At the DFT (r2SCAN) level, wurtzite AlN with Zn on 8.33% of the cation sites and Ti on 8.33% of the cation sites ((0001) film at -2% biaxial strain, one quasi-random Al40Zn4Ti4N48 cell, uniform polarization reversal through the layered hexagonal structure) (remark: not checked against measurements) shows a barrier height for polarization switching of 513.4 meV per formula unit, a ΔE between final and initial polarization states, E_final − E_initial, with dopants kept on their original sites of 4.3 meV per formula unit and a half the switched polarization along c of 140.4 μC cm⁻².
According to DFT (LDA), wurtzite ZnS (stress-free, lowest unconstrained path found for polarization reversal in 48 formula units) (remark: not checked against measurements) has a barrier height for polarization switching of 90.1 meV per formula unit.
According to HSE06 on r²SCAN+rVV10 geometries, wurtzite ZnO doped with 16.7% Mn on the cation sites (stress-free, one quasi-random Zn40Mn8O48 cell, uniform polarization reversal through the layered hexagonal structure) (remark: not checked against measurements; a structure has almost no gap, so the k-mesh may be too coarse; an electronic state is unsure; sensitive to the k-mesh or electronic state) has a barrier height for polarization switching of 112.7 meV per formula unit.
According to HSE06 on r²SCAN+rVV10 geometries, wurtzite-type AlN containing 8.33 at.% substitutional phosphorus on an anion basis (stress-free, Al48P4N44 cell, lowest unconstrained path found for polarization reversal in 48 formula units) (remark: not checked against measurements) has a barrier height for polarization switching of 83.4 meV per formula unit.
According to DFT (r2SCAN), polar o-ZrO2 with 6.25% of the cations replaced by Ga and 1.56% of the O sites left vacant as compensation ((111) film at +1% biaxial strain, one quasi-random Zr30Ga2O63 cell, uniform polarization reversal with oxygen crossing the cation planes, through Pbcm) (remark: not checked against measurements) has a barrier height for polarization switching of 150.3 meV per formula unit, a ΔE between final and initial polarization states, E_final − E_initial, with dopants kept on their original sites of 11.7 meV per formula unit and a half the switched polarization along c of 74.6 μC cm⁻².
According to r²SCAN+rVV10, wurtzite AlN with 8.33% Mg and 8.33% Zr on the cation sublattice ((0001) film at -3% biaxial strain, one quasi-random Al40Mg4Zr4N48 cell, lowest unconstrained path found for polarization reversal in 48 formula units) (remark: not checked against measurements) has a barrier height for polarization switching of 90.6 meV per formula unit.
At the DFT (LDA) level, wurtzite GaN with 8.33% Sr and 8.33% Ge on the cation sublattice (stress-free, one quasi-random Ga40Sr4Ge4N48 cell, lowest unconstrained path found for polarization reversal in 48 formula units) (remark: not checked against measurements) shows a barrier height for polarization switching of 89.5 meV per formula unit.
According to DFT (PBEsol), Pca2₁ HfO2 with Al on 6.25% and Mo on 3.12% of the cation sites (stress-free, one quasi-random Hf29Al2MoO64 cell, uniform polarization reversal with oxygen crossing the cation planes, through Pbcm) (remark: not checked against measurements) has a barrier height for polarization switching of 159.7 meV per formula unit, a ΔE between final and initial polarization states, E_final − E_initial, with dopants kept on their original sites of 10.5 meV per formula unit and a half the switched polarization along c of 76.3 μC cm⁻².